Simulation summary

r2SCAN run on amorphous InGaZnO_x (In/Ga/Zn molar ratio 2/1/1), In atom (bonded to 6 O; 3.13 Å from the defect) at interstitial H (charge -1; as a hydroxyl; nearest metals In at 2.8 Å, In at 2.8 Å, In at 2.9 Å, In at 3.0 Å and In at 3.1 Å) (remark: such values missed their lab check, which had only other elements; a learned potential made the glass; it may ionize in a larger cell; metals trap two of the electrons, and in HSE06 such forms are almost never as stable as charge +1; includes a lasting rearrangement of the glass) finished: quadrupole coupling C_Q of ¹¹⁵In = -191 MHz, field-gradient asymmetry η = 0.45
LAK on r2SCAN geometries run on InGaZnO4 in the amorphous phase, In atom (bonded to 5 O; to 6 O without the defect; 2.33 Å from the defect) at an O vacancy (charge +2; the missing O was bonded to 1 In, 2 Ga and 1 Zn; nearest metals Ga at 2.2 Å, Ga at 2.2 Å, In at 2.3 Å, Zn at 2.7 Å and In at 3.3 Å) (remark: such values missed their lab check, which had only other elements; a learned potential made the glass) finished: quadrupole coupling C_Q of ¹¹⁵In = -122 MHz
LAK on r2SCAN geometries run on amorphous In-Ga-Zn oxide (In:Ga:Zn = 5:1:6), In atom (bonded to 5 O; to 6 O without the defect; 2.45 Å from the defect) at an O vacancy (charge +2; the missing O was bonded to 3 In and 1 Zn; nearest metals In at 2.4 Å, In at 2.5 Å, Zn at 2.7 Å, In at 2.9 Å and Zn at 3.1 Å) (remark: such values missed their lab check, which had only other elements; a learned potential made the glass) finished: quadrupole coupling C_Q of ¹¹⁵In = 266 MHz
LAK on r2SCAN geometries run on amorphous In-Ga-Zn oxide (In:Ga:Zn = 10:1:1), In atom (bonded to 6 O at 2.10 to 2.26 Å), defect-free, quenched sample 2 (remark: such values missed their lab check, which had only other elements; a learned potential made the glass) finished: quadrupole coupling C_Q of ¹¹⁵In = -123 MHz
LAK on r2SCAN geometries run on amorphous In-Zn oxide (In:Zn = 1:3), In atom (bonded to 5 O; 2.09 Å from the defect) at an O vacancy holding one H (charge +1; as H on metal; the missing O was bonded to 1 In and 3 Zn; nearest metals Zn at 1.7 Å, In at 2.1 Å, Zn at 2.2 Å, Zn at 2.5 Å and Zn at 3.1 Å) (remark: such values missed their lab check, which had only other elements; a learned potential made the glass) finished: quadrupole coupling C_Q of ¹¹⁵In = 111 MHz
HSE06 on r2SCAN geometries run on a-In-Zn-O (cation ratio In:Zn = 1:1), In atom (bonded to 5 O; to 6 O without the defect; 2.33 Å from the defect) at an O vacancy (charge +2; the missing O was bonded to 2 In and 1 Zn; nearest metals In at 2.1 Å, Zn at 2.2 Å, In at 2.3 Å, Zn at 2.9 Å and In at 2.9 Å) (remark: such values missed their lab check, which had only other elements; a learned potential made the glass) finished: quadrupole coupling C_Q of ¹¹⁵In = 229 MHz
r2SCAN run on amorphous In-Ga-Zn oxide (In:Ga:Zn = 3:1:2), In atom (bonded to 5 O; 2.68 Å from the defect) at an O vacancy holding one H (charge -1; as H on metal; the missing O was bonded to 3 In; nearest metals In at 1.5 Å, In at 2.2 Å, Ga at 2.5 Å, In at 2.7 Å and In at 3.5 Å) (remark: such values missed their lab check, which had only other elements; a learned potential made the glass; it may ionize in a larger cell; metals trap two of the electrons, and in HSE06 such forms are almost never as stable as charge +1; includes a lasting rearrangement of the glass) finished: quadrupole coupling C_Q of ¹¹⁵In = -222 MHz, field-gradient asymmetry η = 0.44
HSE06 on r2SCAN geometries run on amorphous In-Ga-Zn oxide (In:Ga:Zn = 1:2:1), In atom (bonded to 4 O at 1.98 to 2.14 Å), defect-free, quenched sample 2 (remark: such values missed their lab check, which had only other elements; a learned potential made the glass) finished: quadrupole coupling C_Q of ¹¹⁵In = -370 MHz
HSE06 on r2SCAN geometries run on amorphous InGaZnO_x (In/Ga/Zn molar ratio 4/1/1), In atom (bonded to 5 O; 3.53 Å from the defect) at interstitial H (charge -1; as a hydroxyl; nearest metals In at 2.6 Å, In at 2.6 Å, Zn at 2.7 Å, In at 2.8 Å and In at 2.8 Å) (remark: such values missed their lab check, which had only other elements; a learned potential made the glass; metals trap two of the electrons, and in HSE06 such forms are almost never as stable as charge +1) finished: quadrupole coupling C_Q of ¹¹⁵In = 170 MHz
HSE06 on r2SCAN geometries run on a-In-Ga-O (cation ratio In:Ga = 1:1), In atom (bonded to 7 O; to 6 O without the defect; 3.18 Å from the defect) at interstitial H (charge +1; as a hydroxyl; nearest metals In at 2.7 Å, In at 2.7 Å, In at 2.9 Å, Ga at 2.9 Å and In at 3.0 Å) (remark: such values missed their lab check, which had only other elements; a learned potential made the glass) finished: quadrupole coupling C_Q of ¹¹⁵In = -199 MHz
HSE06 on r2SCAN geometries run on In2O3 in the amorphous phase, In atom (bonded to 5 O; to 6 O without the defect; 2.17 Å from the defect) at an O vacancy (charge 0; the missing O was bonded to 4 In; nearest metals In at 1.8 Å, In at 2.2 Å, In at 2.9 Å, In at 3.0 Å and In at 3.1 Å) (remark: such values missed their lab check, which had only other elements; a learned potential made the glass; it may ionize in a larger cell; includes a lasting rearrangement of the glass; the sign means little, as η is near 1) finished: quadrupole coupling C_Q of ¹¹⁵In = -271 MHz
r2SCAN run on amorphous InGaZnO_x (In/Ga/Zn molar ratio 4/2/3), In atom (bonded to 5 O; to 6 O without the defect; 2.47 Å from the defect) at an O vacancy (charge 0; the missing O was bonded to 3 In; nearest metals In at 1.5 Å, In at 2.1 Å, In at 2.5 Å, Zn at 2.8 Å and Zn at 3.3 Å) (remark: such values missed their lab check, which had only other elements; a learned potential made the glass) finished: quadrupole coupling C_Q of ¹¹⁵In = 275 MHz, field-gradient asymmetry η = 0.38